Calculated properties

According to DFT (PBEsol), Ba2 O9 Sr1 Ti3 in Amm2 (-0.5% equibiaxial strain in (001)) (remark: doubtful) has a directionally averaged hole effective mass (harmonic mean) of 1.172 m0.
At the PBE+D3(BJ) level, Hg4GaVO8 in F222 (+5.4% shear strain between [001] and [010]) (remark: doubtful: the differences between the cells may be largely numerical noise or rounding) shows a directionally averaged hole effective mass (harmonic mean) of 2.786 m0.
At the DFT (r2SCAN) level, Ba1 Ge1 Hg1 Se4 in Ama2 shows a directionally averaged hole effective mass (harmonic mean) of 0.776 m0.
At the DFT (PBE) level, Se1 Te1 Zn2 in P3m1 shows a directionally averaged hole effective mass (harmonic mean) of 0.224 m0.
According to DFT (PBE), Ge1 O4 Si1 in C222<sub>1</sub> (-1% strain applied along the [001] axis) has a directionally averaged hole effective mass (harmonic mean) of 2.598 m0.
At the DFT (PBE) level, tantalum pentoxide (Ta<sub>2</sub>O<sub>5</sub>) in C2/m (+2% equibiaxial strain in (100)) shows a directionally averaged hole effective mass (harmonic mean) of 1.336 m0, a strain-induced change in total energy of 5.577 meV atom⁻¹ and an average in-plane stress (tensile positive) of 2.550 GPa.
According to GFN1-xTB (tight binding), SnSi7C8 in R3m has a directionally averaged hole effective mass (harmonic mean) of 1.678 m0.
At the PBE+D3(BJ) level, Mo1 S6 Se2 W3 in P3m1 (+3% strain applied along the [11-20] axis) shows a directionally averaged hole effective mass (harmonic mean) of 0.667 m0, a strain-induced change in total energy of 9.978 meV atom⁻¹ and a σ<sub>uniaxial</sub> (tensile > 0) of 5.912 GPa.